{"formula": "orthorhombic TaCl3Br", "sg": "Immm", "case": "S_{Br}, substitution level 1/8", "xc": "MS1", "calculated E_LUMO − E_HOMO [eV]": 0.715}
{"formula": "monoclinic Cd4SSe3", "sg": "Pm", "case": "Se_{Cd}^× (site 5 of 8), 32-atom cell, μi = μi(pure element)", "xc": "HSE06", "remark": "doubtful: it includes the strain energy of another functional's geometry", "ΔEf [eV]": 3.51}
{"formula": "tetragonal HfTaNb", "sg": "P4/nmm", "xc": "PET-OMat-S (machine-learned potential)", "atomic volume [Å3/atom]": 19.7}
{"formula": "trigonal LaPdIn", "sg": "P31m", "case": "V_{La}^×, 27 atoms per supercell", "xc": "r²SCAN+SOC", "density of electronic states g(E) within roughly 0.4 eV on either side of the Fermi level [states/eV per atom]": 0.670}
{"formula": "rhombohedral AgPd5Al9", "sg": "R3", "xc": "PET-MAD-S 1.6 (machine-learned potential)", "atomic volume [Å3/atom]": 16.2}
{"formula": "hexagonal Ru2B3", "sg": "P63/mmc", "case": "Cr_{Ru}, substitution level 1/16", "xc": "AM05", "remark": "doubtful: it includes the strain energy of another functional's geometry", "ΔE_sub [eV]": 0.05}
{"formula": "orthorhombic Fe4Co", "sg": "Fmmm", "case": "(010) slab, 5.9-Å-thick slab", "xc": "MEAM (force field)", "surface energy per unit area [J/m²]": 2.31}
{"formula": "monoclinic Mg3HfTi2N6", "sg": "C2/m", "case": "S_{N} (site 2 of 2), substitution level 1/18", "xc": "rev-vdW-DF2", "remark": "doubtful: it includes the strain energy of another functional's geometry", "ΔE_sub [eV]": 1.36}
{"formula": "monoclinic Cs4PtO4", "sg": "C2/m", "case": "(010) slab, 6.6-Å-thick slab", "xc": "PBEsol", "IP [eV]": 1.66}
{"formula": "rhombohedral La6RhCo", "sg": "R-3", "case": "Ru_{Rh}, substitution level 1/4", "xc": "r2SCAN", "ΔE_sub [eV]": 0.73}
{"formula": "CdBeHg2Te4", "sg": "I-42m", "xc": "PBEsol", "directionally averaged hole effective mass (harmonic mean) [m_0]": 0.089, "polycrystalline shear modulus in the Voigt-Reuss-Hill approximation [GPa]": 18.25, "polycrystalline Young's modulus (Hill) [GPa]": 48.35, "elastic stiffness constant C11 [GPa]": 62.21, "elastic stiffness constant C12 [GPa]": 38.61, "elastic stiffness constant C13 [GPa]": 38.17}
{"formula": "RuNi4", "sg": "I4/m", "case": "(110) surface, 11.9 Å film", "xc": "HSE06", "remark": "doubtful: it includes the strain energy of another functional's geometry", "surface energy per unit area [J/m²]": 2.55}
{"formula": "Fe2CoB2", "sg": "P4/mbm", "case": "(101) surface, 3.8 Å film", "xc": "r2SCAN", "remark": "doubtful", "surface energy per unit area [J/m²]": 2.93}
{"formula": "hexagonal Ti4SbN2S", "sg": "P-6m2", "case": "(11-20) slab, 7.9-Å-thick slab", "xc": "PBEsol", "WF [eV]": 3.82}
{"formula": "orthorhombic Pd5Cu2Sb", "sg": "Fmmm", "case": "Pb_{Sb}, substitution level 1/4", "xc": "r²SCAN+SOC", "remark": "doubtful: it includes the strain energy of another functional's geometry", "ΔE_sub [eV]": 0.81}
{"formula": "SrIn2Bi", "sg": "Pmmn", "case": "(001) surface, 15.2 Å film", "xc": "r²SCAN+SOC", "remark": "doubtful: it includes the strain energy of another functional's geometry", "surface energy per unit area [J/m²]": 0.46}